First-principles data

When ordered Ga0.25Al0.75Sb (Amm2) is calculated with rev-vdW-DF2, the calculated smallest direct gap is 0.366 eV.